TaMnFeBe (F$\bar{4}$3m) | DFT (r2SCAN) | cell volume per atom 12.7 Å³ per atom